Q: What does TASK on r2SCAN+rVV10 geometries give for a tetragonal P4mm KNbO₃(001) ferroelectric capacitor with Ir(001) electrodes under short-circuit boundary conditions (17 cation planes thick, ending in KO, fcc Ir strained to fit the film, abrupt single-domain model) (remark: not checked against measurements; carriers spilled into the film in r2SCAN+rVV10, so barriers and fields reflect a pinned band edge, not the interface)?
A: The out-of-plane electric field in the film (negative if it opposes the polarization) is -1.9 MV/cm.

Task: estimate the harmonic transition-state theory on rev-vdW-DF2 result for the reaction Ru(tmm)(CO)3* → Ru(tmm)(CO)2* + CO* on Ru(0001) precovered with 5.0 O per nm² (1.59 nm² cell, tmm: trimethylenemethane) (remark: this method missed its lab check on clean surfaces' barriers; may be too fast, as any rise to the separated fragments isn't counted).
Answer: log10 of the forward rate constant in s⁻¹ (200 °C) 11.7, log10 of the forward rate constant in s⁻¹ (300 °C) 11.9, log10 of the forward rate constant in s⁻¹ (400 °C) 12.1 and log10 of the reaction probability per collision from the gas (300 °C, if the layer doesn't block it) 0.0

Q: What does DD-r2SCAN give for Li on Ga's site in wurtzite GaN (space group P63mc) (net spin 1 μB at charge -1 and 0 μB at charge -2) (remark: such values missed their lab check)?
A: The emission width at 0 K (electron capture at charge -1) is 0.48 eV.

Task: estimate the r2SCAN result for an O atom (bonded to 1 In and 2 Zn at 1.82 to 2.05 Å) in amorphous In-Ga-Zn oxide (In:Ga:Zn = 1:1:2) (defect-free, quenched sample 4) (remark: such values missed their lab check; a learned potential made the glass).
Answer: quadrupole coupling C_Q of ¹⁷O 5.09 MHz and field-gradient asymmetry η 0.50

Q: What does HISS give for a nickel dopant on a hafnium site (Ni_Hf) in monoclinic hafnium oxide (net spin 2 μB at charge -2 and 1 μB at charge -3) (remark: a lower electronic state was found; such values missed their lab check)?
A: The vertical photoionization energy (electron release from charge -3) is 2.13 eV.

Q: What does HSE06 give for a Si dangling bond (backed by three C) near the interface of SiO2 on the polar faces of 4H-SiC (0.8 Å into the 4H-SiC from interface 1, the Si face, (0001), of 4H-SiC against SiO2, total charge -1, reaction: Si-H + H in a bond of the channel → bare Si + H2) (remark: one path at one site in one model; the bonds that change differ from those named; an end point may not be fully relaxed; more than one step, with one saddle converged; the reactants have a lower arrangement; this method missed its lab check)?
A: The forward barrier is 0.31 eV.

Task: estimate the HSE06 on r2SCAN geometries result for an O atom (bonded to 1 In and 2 Ga; 3.52 Å from the defect) at an O vacancy holding two H (charge 0; as two H on metals; the missing O was bonded to 2 Ga and 1 Zn; nearest metals Ga at 1.7 Å, Ga at 1.9 Å, Zn at 3.4 Å, In at 3.9 Å and Ga at 4.1 Å) in underdense amorphous InGaZnO₄ of density 5.24 g/cm³ (remark: such values missed their lab check; a learned potential made the glass).
Answer: quadrupole coupling C_Q of ¹⁷O 6.00 MHz

Q: What does r2SCAN ΔSCF on r2SCAN+rVV10 geometries give for a Si atom (in SiH; bonded to H, and to 4 Mo of the surface) of reacted SiH2 (split into SiH (on Mo) and H (on Mo)) on clean Mo(110) surface (coverage 0.89 per nm²) (remark: not checked against measurements; other products may be lower)?
A: The core-level Si 2p3/2 binding-energy shift (relative to Si bonded to 2 H in gaseous SiH2, after adding the adsorbate-free surface's work function) is -5.02 eV, the initial-state part of the Si 2p3/2 shift (relative to Si bonded to 2 H in gaseous SiH2, after adding the adsorbate-free surface's work function) is -0.47 eV and the final-state (screening) part of the Si 2p3/2 shift (relative to Si bonded to 2 H in gaseous SiH2, after adding the adsorbate-free surface's work function) is -4.55 eV.